First-principles data

Formula  Space group  Functional  Remark  Mixing energy relative to Na3PS4 and Na3SbS4 in the P-421c structure [meV per atom]
Na6SbPS8  P-4  r2SCAN+D3(BJ)  doubtful: it includes the strain energy of another functional's geometry  7.606